Simulation summary

Pd5In (space group R32) | PET-MAD-S 1.6 (machine-learned potential) (remark: without LO-TO splitting) | top optical phonon: 199 cm-1
KHCl2 (space group R-3m) | r²SCAN+D3(BJ) (remark: without LO-TO splitting) | top optical phonon: 842 cm-1